First-principles data

* GeS, sheet: PBE electron affinity 3.34 eV
* TiSiO4 in F-43m, -0.75% biaxial strain in the (001) plane: SevenNet-0+D3(BJ) (machine-learned potential) volume 20.7 Å³ per atom
* VCo₂Si in Fm3̄m, #225: r²SCAN net magnetic moment 0.75 μB per atom
* Ge₃Sn in P3̄m1, #164, (0001) in-plane biaxial strain of +1.6%: PBEsol strain normal to the (0001) plane -0.665 %